Within MACE-MPA-0 (machine-learned potential), LuSb2O4Cl (P4/mmm) is found to have an elastic constant C44 of 28.32 GPa, a Poisson's ratio (Hill average) of 0.268, a longitudinal speed of sound in a polycrystal of 4.552 km/s, a transverse speed of sound in a polycrystal of 2.563 km/s and an elastic Debye temperature of 342.4 K.
Within PET-OMat-S (machine-learned potential), Na3CrI6 (P-31c) is found to have a lowest optical phonon at the zone centre (negative if imaginary) of 20.07 cm⁻¹.